Computed values

We ran HSE06 on r²SCAN geometries on SiGe (F-43m) with Mn on 3.12% of the Ge sites (7.3×10²⁰ cm⁻³) (ordered alloy, periodic array of neutral dopants, at the undoped r2SCAN lattice, no spin-orbit coupling) (remark: not checked against measurements; the valence band edge is ill-defined) and found that its mean energy of the second-lowest minority-spin manganese d level in the conduction band above the valence band maximum is 3.33 eV, its lowest energy of the second-lowest minority-spin Mn-d-like band in the conduction band above the valence band maximum is 3.33 eV, its top of the second-lowest minority-spin Mn d state within the conduction band, measured from the VBM is 3.33 eV, its electron occupancy of the next-to-lowest minority-spin Mn d level lying in the conduction band is 0.0 % and its Mn weight of the second-lowest minority-spin Mn d state in the conduction band is 26 %.